diffusion of the pair of substitutional Ge and a vacancy on Si sites along the (211) twin boundary in C11b WSi2 by r2SCAN (remark: not checked against measurements) → migration barrier (along [1-20]) 1.61 eV, migration barrier (along [21-5]) 1.61 eV, migration barrier in the easiest direction minus the bulk's 0.79 eV
reaction SiH4* + Cl* → SiH3* + HCl* on Ru/Si-terminated CsCl-type RuSi(110) precovered with 7.2 Cl per nm², simulation cell of 0.97 nm² in the surface plane by rev-vdW-DF2 (remark: not checked against measurements; the surface itself rearranges; the layer rearranges into a higher form than its reference, and a lower one may exist; an adsorbed state may be short-lived) → reaction energy (each species adsorbed separately) 0.17 eV
monoclinic ZrO2 in P21/c, (Ge_Zr–Mg_Zr) defect complex, charge -1, spin 1/2, about C1 symmetry, nucleus: Zr with 7 O at 2.05 to 2.31 Å, 3.64 Å from the atom with the most spin by DD-PBE0 on HSE06 geometries (remark: this charge is never the stable one; the isotropic part is numerically unsure by about 3 MHz; the isotropic part lacks core polarization) → isotropic ⁹¹Zr hyperfine coupling a 2.59 MHz
trigonal Nb2N in P-31m, Rh_N, lowest-energy inequivalent site by RPBE on r2SCAN geometries (remark: not checked against measurements) → solution energy (against bulk Rh and N2) 5.73 eV
CoAl in Pm-3m, under a constant hydrostatic pressure of 4 GPa, in tension along [100], other stresses relaxed, stress and strain counted from the hydrostatic state by r2SCAN (remark: run without spin, though a magnetic state lies lower at the highest stress) → stiffness of the softest long-wavelength acoustic wave (at 22.5% tensile strain) 30.5 GPa
an O vacancy near the interface of ZrO2/SiO2 on Si(001), 0.1 Å into the amorphous ZrO2 from interface 3, the second interface of SiO2 with ZrO2, at a site bonded to 1 Si + 2 Zr by r2SCAN (remark: one site in one model; one charge is only metastable; a lower structure may be missing; the same calculation in HSE06 missed its lab check) → transition level above valence band of Si (+2/0) -0.10 eV
monoclinic Ga2O3, Sb_Ga, on Ga bonded to 6 O at 2.00 Å on average, magnetization 0 μB per cell at charge +2 and 1 μB per cell at charge +1 by HSE06 (remark: one charge is never the lowest (negative U); from an extrapolated curve; such values missed their lab check) → relaxation energy (charge +1, from the geometry of charge +2) 0.95 eV, Huang Rhys factor (charge +1, from the geometry of charge +2) 19
2H-MoS2 (P63/mmc) with Re on 4.17% of the Mo sites (7.7×10²⁰ cm⁻³), bulk layered crystal, periodic array of neutral dopants, at the undoped r2SCAN+rVV10 lattice, no spin-orbit coupling by r2SCAN on r2SCAN+rVV10 geometries (remark: the same calculation in HSE06 missed its lab check) → calculated change in the band gap on doping (between the host-like band edges) -0.012 eV
hydroxylated monoclinic HfO2(-111), with 2.3 terminal OH, 2.3 bridging OH and 2.3 H2O per nm², recoil ejection of H2O from the surface, kick along the outward normal to the group H2O as a whole, which has 1 O-Hf bond to the surface and whose O lies 0.25 Å below the highest atom, 1.31 nm² cell at 0 K, one trajectory after a recoil of 1.59 eV by r2SCAN molecular dynamics (remark: may be off, as the trajectory didn't conserve energy well) → greatest force pulling the H2O back 1.10 eV/Å, rise of the H2O at the greatest force 0.41 Å, angle of its flight from the normal (as the H2O comes clear) 24 degrees, kinetic energy of its lateral motion (as the H2O comes clear) 0.04 eV, kinetic energy of its rotation and vibration (as the H2O comes clear) 0.00 eV, kinetic energy of the slab (as the H2O comes clear) 0.12 eV
O-vacancy defect near the HfO2(100) (orthorhombic)/SiO2 (amorphous) interface, 5.0 Å into the amorphous SiO2 from interface 1, total charge 0, reaction: Si-Si + a free H atom → Si• + H-Si, or a bridge of H by HSE06 (remark: one path at one site in one model; an end point may not be fully relaxed; may include a change elsewhere in the stack; the climb out of an intermediate well exceeds this barrier; more than one step, with one saddle converged; not checked against measurements) → forward barrier 0.05 eV
amorphous InGaZnO4 surface model (OH coverage = 6.9 nm⁻²), band of the O-H stretch of weakly hydrogen-bonded OH bonded to Ga (one mode per cell) at the reacting site before the step O-H* + Si2Cl6 → O-Si(SiCl3)Cl2* + HCl (SiCl3 = trichlorosilyl), lateral cell size 1.2 nm² by rev-vdW-DF2 (remark: one small patch, and a learned potential made the glass) → mean length of the stretching bonds 0.974 Å
cubic BAs in F-43m, stretched along [210], otherwise unconstrained by r2SCAN → transverse strain (along [001], at 15% tensile strain) -3.1 %, transverse strain (along [001], at 17.5% tensile strain) -3.7 %, transverse strain (along [001], at 20% tensile strain) -4.6 %, transverse strain (along [001], at 22.5% tensile strain) -5.4 %, transverse strain (along [001], at 25% tensile strain) -6.3 %, transverse strain (along [001], at 27.5% tensile strain) -7.6 %
HfZrO4 in Cmmm, Co_i by r2SCAN with HSE06 band edges (remark: a lower state may be missing; less sure for a partly filled d or f shell; the host's gap may be too narrow) → transition level above valence band (+3/+2) 1.99 eV, transition level below conduction band (+3/+2) 3.31 eV, transition level above valence band (+2/+1) 2.86 eV, transition level below conduction band (+2/+1) 2.44 eV, transition level above valence band (+1/-1) 4.45 eV, transition level below conduction band (+1/-1) 0.84 eV
gas-phase reaction CuCp(PMe3) → CuCp + PMe3 by a collision-limit estimate on PBE0-D3(BJ) (remark: not checked against measurements) → log10 of an upper bound on the high-pressure rate constant in s⁻¹ (200 °C) -7.0, log10 of an upper bound on the high-pressure rate constant in s⁻¹ (300 °C) -2.7, log10 of an upper bound on the high-pressure rate constant in s⁻¹ (400 °C) 0.3
amorphous Ga-Zn mixed oxide with a molar Ga-to-Zn ratio of 2:1, O atom (neighbours Ga at 1.82 Å (which has 4 O), Ga at 1.83 Å (4 O), Zn at 2.02 Å (4 O); 2.28 Å from the defect) at an O vacancy (charge +2; the missing O was bonded to 3 Ga; nearest metals Ga at 2.3 Å, Ga at 2.4 Å, Ga at 2.7 Å, Zn at 2.9 Å and Ga at 3.1 Å) by r2SCAN (remark: not checked against measurements; a learned potential made the glass; includes a lasting rearrangement of the glass; without the cell's charged background, about 0.2 eV higher per unit of positive charge; with the core hole its sign may differ) → initial-state O 1s binding-energy shift (relative to its element's mean in the defect-free film) 0.52 eV, initial-state O 1s binding-energy shift (relative to the same atom without the defect) 0.65 eV
clean Cu(111) surface after addition of 6.1 Br/nm², recoil ejection of CuBr from the surface, CuBr with its shared ligands kicked outward normal to the surface, its Cu bonded to 9 surface Cu atoms and its Br atoms making 2 bonds to surface Cu, Cu 2.03 Å under the uppermost atom, 0.66 nm², 0 K, one run at 6.232 eV recoil by r2SCAN molecular dynamics → largest displacement in the slab (as the CuBr comes clear) 2.35 Å
tetragonal Os2Al3 in I4/mmm by r2SCAN (remark: not checked against measurements) → bulk ballistic conductance per area at 300 K (along [1-10]) 0.558 ×10¹⁵ S/m²
amorphous In-Ga-Zn-O (In:Ga:Zn = 3:1:1), O atom (bonded to 3 In and 1 Ga; 3.99 Å from the defect) at an O vacancy (charge 0; the missing O was bonded to 2 In and 1 Ga; nearest metals In at 1.4 Å, Ga at 1.8 Å, In at 2.9 Å, In at 3.3 Å and Zn at 3.5 Å) by HSE06 on r2SCAN geometries (remark: such values missed their lab check; a learned potential made the glass; includes a lasting rearrangement of the glass) → quadrupole coupling C_Q of ¹⁷O -2.51 MHz
splitting of C2H5* into co-products CH3* and CH2* on the (100) face of rhodium by harmonic transition-state theory on optB88-vdW//rev-vdW-DF2 (remark: the same calculation in rev-vdW-DF2 missed its lab check on barriers) → log10 of the forward rate constant in s⁻¹ (200 °C) 2.7, log10 of the forward rate constant in s⁻¹ (300 °C) 4.5, log10 of the forward rate constant in s⁻¹ (400 °C) 5.8, log10 of the backward rate constant in s⁻¹ (300 °C, per site at unit coverages) 4.3
hydroxylated alpha-phase Al2O3 (0001) with 15.3 × 10¹⁴ bridging OH groups per cm², O atom (in C4H13AlNO; bonded to H and Al; accepting an H bond from O) of the adsorbed product of the step O-AlH2(NEtMe2)* + H2O → O-AlH(OH)(NEtMe2)* + H2 (earlier: AlH3(NEtMe2) binds at O-H and loses H as H2), at a coverage of 0.73/nm² by PBEsol ΔSCF on r2SCAN+rVV10 geometries (remark: its lab check passed, but had no case like this; the product may have lower forms) → core-level O 1s binding energy (from the vacuum level of the adsorbate-free surface, calibrated to one measured line) 534.93 eV, core-level O 1s binding-energy shift (relative to the substrate's own line) 0.59 eV
cubic ZrC in Fm-3m, cobalt diffusion by exchange with a vacancy, C-site substitutional–vacancy pair, vacancy also on the C site by optB86b-vdW on r2SCAN geometries (remark: not checked against measurements; activation energies built on it missed their lab check) → migration barrier (in all three dimensions) 2.14 eV, top of the highest hop in which the guest moves (above the lowest guest-vacancy pair) 0.56 eV
amorphous GeO2 network, reaction Ge-O + HCl → Ge-Cl + H-O of one molecule with one Ge-O bond, reacted configuration for one typical 1.74 Å bond, starting first shell of attacked Ge: 4 O, of departing O: 2 Ge, starting angle at O 127° by r2SCAN+rVV10 (remark: a learned potential made the glass; the attacked bond doesn't fully break) → Bader charge of the attacked Ge 2.43 e, Bader charge of the leaving O -1.26 e, Bader charge of the molecule's Cl -0.57 e, Bader charge of the transferred H 0.67 e
amorphous In-Ga-Zn oxide (In:Ga:Zn = 1:1:4), O atom (bonded to 1 In and 3 Zn; 2.79 Å from the defect) at interstitial H (charge -1; as H on metal; nearest metals Zn at 1.7 Å, In at 2.0 Å, Zn at 2.8 Å, In at 3.3 Å and Zn at 3.4 Å) by HSE06 on r2SCAN geometries (remark: such values missed their lab check; a learned potential made the glass; usually not the lowest form at this charge; the sign means little, as η is near 1) → quadrupole coupling C_Q of ¹⁷O -1.93 MHz
ZrCp(NMe2)3 adsorbed on bare GaAs(110), non-dissociative adsorption, θ = 0.74 nm⁻² by r2SCAN+rVV10 → shortest bond from adsorbate Zr to surface As 3.26 Å, shortest bond from adsorbate N to surface Ga 2.02 Å, largest change in Zr-N bond length on adsorption 0.323 Å, largest change in Zr-C bond length on adsorption -0.045 Å, largest change in C-N bond length on adsorption 0.029 Å
orthorhombic RhSi in Pnma, He trapped at a vacancy of Rh by RPBE on rescaled r2SCAN geometries (remark: not checked against measurements) → log10 of the vacancies per host atom needed to trap half of the He (100 °C) -29.9, log10 of the vacancies per host atom needed to trap half of the He (400 °C) -16.8, log10 of the vacancies per host atom needed to trap half of the He (800 °C) -10.8
TiF4* dissociation into TiF3* and F* on Al-terminated Al3Ti(110) with 17.1 preadsorbed H atoms per nm², simulation cell of 1.4 nm² in the surface plane by optB88-vdW//rev-vdW-DF2 (remark: the same calculation in rev-vdW-DF2 missed its lab check on clean surfaces' barriers; the layer rearranges into a higher form than its reference, and a lower one may exist; the search may have missed a lower arrangement of the layer; it binds differently on the clean surface) → energy of the transition state less that on the clean surface, both relative to the gas 0.75 eV
the reaction cyclo[CCHCHCHCHCH]* → CHCHCHCHCHC* on Co(0001) by RPBE//rev-vdW-DF2 (remark: not checked against measurements) → reaction energy (each species adsorbed separately) 0.10 eV
InN, Hf_In, defect charge +1, concentration 1e20 cm⁻³, carrier-phonon scattering not included by HSE06 (partly with r2SCAN force constants) + T-matrix and Boltzmann transport (remark: the same calculation in r2SCAN missed its lab check on dopants that give free carriers; the defect's scattering is probably a little low) → lattice thermal conductivity at 300 K (perpendicular to c) 102 W/(m K), lattice thermal conductivity at 300 K (along c) 106 W/(m K)
α-cristobalite SiO2(101) with 4.9 single silanols per nm², band of the scissor of CH2 bonded to two C (mixed with the bend of CH bonded to two C and Ir; C-C stretch of CH bonded to two C and Ir; 5 modes per cell) at the reacting site after the step O-H* + Ir(EtCp)(cod) → O-Ir(cod)* + EtCpH (cod = 1,5-cyclooctadiene), 1.6 nm² cell by r2SCAN+rVV10 (remark: such values missed their lab check in r2SCAN+rVV10; the product may have lower forms) → harmonic wavenumber of the band's lowest mode 1452 cm-1, harmonic wavenumber of the band's highest mode 1504 cm-1, harmonic wavenumber (as seen by a field normal to the surface) 1491 cm-1, harmonic wavenumber (as seen by a field parallel to the surface) 1468 cm-1
GaN, (Mn_Ga–Be_i) defect complex, charge +2, Cs symmetry, local vibrational mode: the 3rd highest of 7, mostly of atoms other than the defect's Be, in a phonon gap by PBEsol at r2SCAN's lattice (remark: its lab check passed, but had no case like this) → harmonic wavenumber 495 cm-1
O interstitial near the amorphous Al2O3/amorphous SiO2 interface, interface 2, 0.7 Å inside the a-SiO2, the +1 charge state binding to 1 Al and 1 Si, the -2 state to 1 Al and 1 Si by HSE06 (remark: one site in one model; shallow levels aren't counted; the defect moves or rebonds away from this site; its depth differs with its charge) → stable charge with the Fermi level at the VBM of amorphous Al2O3 1 e, stable charge with the Fermi level at the CBM of amorphous Al2O3 -2 e
F-covered InP(110) at a coverage of 2.7 F atoms/nm², starting from the clean surface, lateral cell area of 1.47 nm² by HSE06//r2SCAN+rVV10 (remark: a rebuilt layer, which a real surface needn't reach; r2SCAN+rVV10 missed its lab check on level shifts) → shift of the vacuum level from the unmodified surface (against the potential deep in the slab) 1.11 eV